At the r2SCAN level, the Ac-Au-Zn compound AcAuZn in P63/mmc shows a spectral width of the indefinite-permittivity range of 0.00 eV and an interband ε2 averaged over 800–2500 nm of 42. According to r2SCAN+U, Fe3Co5Ca4Sr4O24 in P1 has a cell volume per atom of 11.1 Å³/atom.